[r2SCAN+rVV10] Ge(110), with one H on each top Ge atom, etch step (*Ge)(*GeH)2Ge(OH) + HF(g) → (*GeH)2GeF(OH) + *GeH (HF breaking the Ge-Ge back bond), 1.36 nm² cell: Ge-F distance at the transition state (a bond that the reaction forms) = 2.22 Å, Ge-H distance at the transition state (a bond that the reaction forms) = 2.08 Å, scissile F–H bond length in the transition structure = 1.00 Å, TS bond distance of the Ge–Ge bond cleaved in the reaction = 3.29 Å